We ran AM05 on Ag₂NbAsO₆ in P1̄ and found that its computed band gap is 1.8 eV.

When ZrRhAs in F4̄3m is calculated with PBEsol, the average volume per atom is 18 A^3/atom.

We ran PET-OMAD-S (machine-learned potential) on La₂AgZn₃ in P6̄m2 (remark: doubtful: it relaxed to a cell whose proportions differ from the given one's by over 8%) and found that its Voigt–Reuss–Hill shear modulus is 23.35 GPa, its Young's modulus E in the Hill approximation is 61.54 GPa, its Poisson's ratio (Voigt–Reuss–Hill average) is 0.318, its longitudinal acoustic velocity (polycrystalline average) is 3.407 km/s, its transverse wave speed cT in a polycrystalline solid is 1.761 km/s and its Debye characteristic temperature from elastic data is 211.5 K.

We ran LDA on niobium pentoxide in C2/m and found that its ⟨ε∞⟩ is 4.339 and its n_avg (long-wavelength limit, mean over directions) is 2.083. When Nb2O5 (B, C2/c) is measured, the refractive index is 2.64 (at 632.8 nm).

When Ag₂ScBO₄ in I4̄ (+2.4% [100]/[001] shear strain) is calculated with PBEsol, the ε(0) is 11.

We ran r2SCAN on CdMn₂SnO₆ in R3 (using the ZnMn₂SnO₆ cell parameters) (remark: without LO-TO splitting) and found that its top zone-centre optical mode is 639 cm^-1.

When LaZr₂Ni in P4/mmm is calculated with PBEsol, the Debye characteristic temperature from elastic data is 240.4 K.

We ran CHGNet 0.3.0+D3(BJ) (machine-learned potential) on ordered Sc₀.₆Al₀.₄N in R3̄m (remark: without LO-TO splitting) and found that its top zone-centre optical mode is 704 cm^-1.

When Cd₂TeO in P4̄m2 is calculated with PET-OMat-S (machine-learned potential) (remark: doubtful: the cell and its end members may not have kept one structure), the excess enthalpy over a mechanical mixture of F4̄3m CdTe and F4̄3m CdO is 160.8 meV per atom.

We ran optPBE-vdW on BaLa₂Cd in P4mm and found that its average volume per atom is 38 A^3/atom.

When Y2CuZnSb2O2 in P-4m2 is calculated with r2SCAN, the DOS within ~0.2 eV of EF is 0.148 states/eV per atom.

We ran r2SCAN on BaAsF in Cmcm and found that its lattice constant a is 4.513 Å, its unit cell dimension b is 14.75 Å, its unit cell dimension c is 4.331 Å, its crystal density is 5.329 g/cm^3, its avg. NN distance rNN is 2.599 Å and its shortest F nearest-neighbour distance is 2.653 Å.

When Li₄BaSb₂ in R3̄m is calculated with r2SCANh, the computed band gap is 1.2 eV.

When ordered Cd₀.₈Hg₀.₂S₀.₂Se₀.₈ in R3m (biaxially strained by -0.8% in the (0001) plane) is calculated with PET-MAD-S 1.6 (machine-learned potential), the strain energy is 0.895 meV per atom and the half-trace of the in-plane stress tensor (compression negative) is -0.628 GPa.

When NaAgLiRhH₆ in F4̄3m is calculated with LDA, the compression modulus is 68 GPa.

When copper(III) fluoride in R3̄c (biaxially strained by +2.4% in the (101̄0) plane) is calculated with vdW-DF2 (remark: without LO-TO splitting), the top zone-centre optical mode is 504 cm^-1.

We ran HSE03 on Sc₂RuIn in P4/mmm (at p = 1 GPa) (remark: doubtful; without LO-TO splitting) and found that its top zone-centre optical mode is 314 cm^-1.

When K2CaSnS4 in P2/m is calculated with PET-OMat-S (machine-learned potential), the compression modulus is 37 GPa.

When NbC in Pm-3m is calculated with optB88-vdW, the DOS within ~0.2 eV of EF is 1.038 states/eV per atom.

We ran SevenNet-0 (machine-learned potential) on ordered Hf₀.₅Ti₀.₅Fe₂ in F4̄3m and found that its E_f is -0.4 eV atom⁻¹.

When ordered AuAl₀.₅Ga₀.₅S₂ in I4̄ is calculated with r2SCAN+rVV10, the E_f is -0.6 eV atom⁻¹.

When Pt3Cu2 in P-3m1 is calculated with PBEsol, the E_f is -0.1 eV atom⁻¹.

When LiBiTi₂O₆ in P4mm is calculated with r2SCAN+D3(BJ)-ATM, the average volume per atom is 12 A^3/atom.

We ran HSE06+BSE on yttrium orthoaluminate in R3̄c (ε_biax = +2.4% in the (0001) plane, all other strains zero) and found that its refractive index at λ = 589 nm from the Bethe–Salpeter equation is 2.087. In experiments on unstrained YAlO3 (Pnma), the refractive index is 1.97 (mean index).